Computed values

amorphous SiO2 with 4.1 OH per nm², reaction [C8H11O2Si]* + Mo(CO)6 → [C8H11O2Si]Mo(CO)5* + CO at a full inhibitor layer of trimethoxy(phenyl)silane (bound by SiPh(OMe)3 + H* → SiC8H11O2* + CH4O; 2.1 per nm²), less one molecule per cell,, 1.45 nm² cell; r2SCAN+rVV10 (remark: not checked against measurements; one patch of a glass that a learned potential made; the reference layer relaxed to a lower form; the slab has a lower form); transition-state energy (relative to the separated reactants) 0.91 eV; activation barrier (from the adsorbed state) 1.64 eV; reaction energy (from the separated reactants to the adsorbed products) 0.41 eV; reaction energy (from the separated reactants to the separated products) 0.59 eV
clean W(110), reaction Hf(NMe2)4 → Hf(NMe2)3* + NMe2* (Hf(NMe2)4 = tetrakis(dimethylamido)hafnium) at a full inhibitor layer of ethanol (bound by EtOH → C2H5O* + ½ H2; 6.7 per nm²), A = 1.48 nm² per cell; r2SCAN+rVV10 (remark: not checked against measurements; a higher saddle may lie on the way; the inhibitors move aside, over an unknown barrier); transition-state energy (relative to the separated reactants) 3.13 eV; activation barrier (from the adsorbed state) 3.86 eV; shift of the transition-state energy by the inhibitor (inhibited less uninhibited surface, each at its best site) 6.71 eV
amorphous Si3N4 with surface densities of 4.3 NH2 and 4.3 NH per nm², reaction [C4H11O3Si]* + Mo(CO)6 → [C4H11O3Si]Mo(CO)5* + CO at a full inhibitor layer of butyltrihydroxysilane (bound by Si(nBu)(OH)3 + NH2* → SiC4H11O3* + NH3; 3.4 per nm²), A = 1.16 nm² per cell; r2SCAN+rVV10 (remark: not checked against measurements; from a constrained structure, not a true saddle; its edge-sharing tetrahedra may be unusually reactive; one patch of a glass that a learned potential made; the slab has a lower form); transition-state energy (relative to the separated reactants) 1.19 eV; activation barrier (from the adsorbed state) 1.68 eV
clean Mo(110), reaction MoOCl4 → MoCl4* + O* at a full inhibitor layer of acetylacetone (enol) (bound by Hacac → C5H7O2* + ½ H2; 3.3 per nm²), A = 1.54 nm² per cell; rev-vdW-DF2//r2SCAN+rVV10 (remark: not checked against measurements; from a constrained structure, not a true saddle; the inhibitors move aside, over an unknown barrier); transition-state energy (relative to the separated reactants) -0.29 eV; shift of the transition-state energy by the inhibitor (inhibited less uninhibited surface, each at its best site) 5.37 eV
bare Ta(110), reaction MoOCl4 → MoCl4* + O*, 1.23 nm² cell; optB88-vdW//r2SCAN+rVV10 (remark: r2SCAN+rVV10 missed its lab check on barriers; a higher saddle may lie on the way); transition-state energy (relative to the separated reactants) -7.26 eV; largest barrier from a minimum on the path itself 0.35 eV
clean Ru(0001), reaction Ru(EtCp)2 → C14H17Ru* + H* (by C-H scission; Ru(EtCp)2 = bis(ethylcyclopentadienyl)ruthenium) at a full inhibitor layer of aniline (bound by aniline → C6H6N* + ½ H2; 1.9 per nm²), A = 1.57 nm² per cell; rev-vdW-DF2//r2SCAN+rVV10 (remark: not checked against measurements); transition-state energy (relative to the separated reactants) -0.44 eV; activation barrier (from the adsorbed state) 0.42 eV; shift of the transition-state energy by the inhibitor (inhibited less uninhibited surface, each at its best site) 1.39 eV; reaction energy (from the separated reactants to the adsorbed products) -1.19 eV
amorphous HfO2 with 6.7 OH per nm², reaction [C6H6N]* + Hf(MeCp)2Me(OMe) → Me* + [C6H6N]Hf(MeCp)2(OMe) (Hf(MeCp)2Me(OMe) = methoxo(methyl)bis(methylcyclopentadienyl)hafnium) at a full inhibitor layer of aniline (bound by aniline + OH* → C6H6N* + H2O; 4.2 per nm²), 1.19 nm² cell; rev-vdW-DF2//r2SCAN+rVV10 (remark: not checked against measurements; a higher saddle may lie on the way; from a constrained structure, not a true saddle; one patch of a glass that a learned potential made); transition-state energy (relative to the separated reactants) 1.97 eV; activation barrier (from the adsorbed state) 2.66 eV
bare TiN(100), reaction RuCp2 → C10H9Ru* + H* (by C-H scission, on the surface's metal atoms; RuCp2 = bis(cyclopentadienyl)ruthenium) at a full inhibitor layer of aniline (bound by aniline → C6H6N* + ½ H2; 4.5 per nm²), 1.78 nm² cell; optB88-vdW//r2SCAN+rVV10 (remark: not checked against measurements; from a constrained structure, not a true saddle); transition-state energy (relative to the separated reactants) 3.16 eV; shift of the transition-state energy by the inhibitor (inhibited less uninhibited surface, each at its best site) 2.48 eV
bare Co(0001), reaction MoCl5 → MoCl4* + Cl* at a full inhibitor layer of acetic acid (bound by AcOH → C2H3O2* + ½ H2; 6.8 per nm²), 1.47 nm² cell; optB88-vdW//r2SCAN+rVV10 (remark: not checked against measurements; from a constrained structure, not a true saddle; the inhibitors move aside, over an unknown barrier); transition-state energy (relative to the separated reactants) 0.26 eV
OH-covered Cu2O(100) (5.6 bridging OH per nm²), a model for native Cu oxide, reaction [C6H6N]* + MoCl5 → Cl* + [C6H6N]MoCl4 at a full inhibitor layer of aniline (bound by aniline + OH* → C6H6N* + H2O; 4.2 per nm²), less one molecule per cell,, A = 1.43 nm² per cell; optB88-vdW//r2SCAN+rVV10 (remark: not checked against measurements; a structure isn't fully relaxed; from a constrained structure, not a true saddle); transition-state energy (relative to the separated reactants) -0.14 eV
bare Cu(111), reaction HfCp(NMe2)3 → Hf(C5H5)(NMe2)2* + NMe2* (HfCp(NMe2)3 = (cyclopentadienyl)tris(dimethylamido)hafnium) at a full inhibitor layer of HCOOH (bound by HCOOH → CHO2* + ½ H2; 6.7 per nm²), less one molecule per cell,, 1.48 nm² cell; optB88-vdW//r2SCAN+rVV10 (remark: not checked against measurements; the inhibitors move aside, over an unknown barrier); transition-state energy (relative to the separated reactants) -0.90 eV; activation barrier (from the adsorbed state) 0.26 eV; shift of the transition-state energy by the inhibitor (inhibited less uninhibited surface, each at its best site) -0.50 eV; reaction energy (from the separated reactants to the adsorbed products) -1.78 eV
amorphous Al2O3 with 7.2 OH per nm², carrying the product of O-H* + Ru(PhEt)(Et-chd) → O-Ru(PhEt)(Et-chd·H)*, reaction Ru(PhEt)(Et-chd·H)* + H2 → RuH(PhEt)(Et-chd·H)* + H* (with that H on an atom that held the fragment), 1.11 nm² cell; HSE06-D3(BJ)//r2SCAN+rVV10 (remark: not checked against measurements; a lower path may exist; one patch of a glass that a learned potential made; the reference surface relaxed to a lower form; the slab has a lower form; the surface rearranged as it relaxed); transition-state energy (relative to the separated reactants) 0.67 eV